formula, symmetry, case, theory, result
ordered Hf0.5Zr0.5O2, "P21, #4", "tantalum replacing hafnium (Ta_Hf), ordered alloy", HSE06, "r_min(Ta–O), charge state q = -4 2.06 Å; displacement of Ta from the lattice site in charge state -4 0.64 Å"
MgAl2O4 spinel, "Fd-3m, #227", tantalum replacing magnesium (Ta_Mg), DD-RSH-CAM, "r_min(Ta–O), charge state q = 0 1.99 Å; displacement of Ta from the lattice site in charge state 0 0.35 Å; r_min(Ta–O), charge state q = -1 1.94 Å; displacement of Ta from the lattice site in charge state -1 0.41 Å; r_min(Ta–O), charge state q = -2 1.98 Å; displacement of Ta from the lattice site in charge state -2 0.45 Å"